First-principles data

copper dioxide (CuO2) (Fd-3m, no. 227), (001)-plane biaxial strain: +2%, cell clamped out of plane / DFT (PBE) / average nearest-neighbor distance: 1.935 Å / shortest center-to-vertex distance in the Cu coordination polyhedron: 1.935 Å / longest Cu–neighbour distance in the first coordination sphere: 1.969 Å
Pb2ZrRuO6 (R3m, no. 160), lattice parameters set to Pb2ZrSnO6 values / DFT (PBEsol) / average nearest-neighbor distance: 2.124 Å / average distance from the Ru site to its 6 nearest neighbors: 2.015 Å
CdI2-type hafnium(IV) selenide, (0001)-plane biaxial strain: +3%, cell clamped out of plane / PBE+D3(BJ) / average nearest-neighbor distance: 2.691 Å / shortest center-to-vertex distance in the Hf coordination polyhedron: 2.691 Å / longest Hf–neighbour distance in the first coordination sphere: 2.691 Å
Mn3Ni3AsP2 (P-6, no. 174), (0001)-plane biaxial strain: +2.4%, cell clamped out of plane / DFT (PBEsol) / average nearest-neighbor distance: 2.315 Å / shortest center-to-vertex distance in the As coordination polyhedron: 2.305 Å / longest As–neighbour distance in the first coordination sphere: 2.305 Å
CuO, sheet / DFT (PBEsol) / average nearest-neighbor distance: 1.924 Å / z_max − z_min of the atomic positions: 0.471 Å / a: 3.819 Å / average distance from the Cu site to its 4 nearest neighbors: 1.924 Å
ordered Hf0.5Ti0.5SiO4 (Pmmm, no. 47), (010)-plane biaxial strain: -4.5%, cell clamped out of plane / DFT (r2SCAN) / average nearest-neighbor distance: 1.793 Å / shortest center-to-vertex distance in the Ti coordination polyhedron: 1.803 Å / longest Ti–neighbour distance in the first coordination sphere: 2.007 Å
NbSSe, sheet / DFT (PBEsol) / average nearest-neighbor distance: 2.495 Å / z_max − z_min of the atomic positions: 3.326 Å / a: 3.361 Å / length of lattice vector b: 5.836 Å / average distance from the Nb site to its 6 nearest neighbors: 2.525 Å
ordered YSc0.5In0.5N2 (Cm, no. 8), (001)-plane biaxial strain: +2%, cell clamped out of plane / DFT (PBEsol) / average nearest-neighbor distance: 2.317 Å / shortest center-to-vertex distance in the In coordination polyhedron: 2.347 Å / longest In–neighbour distance in the first coordination sphere: 2.550 Å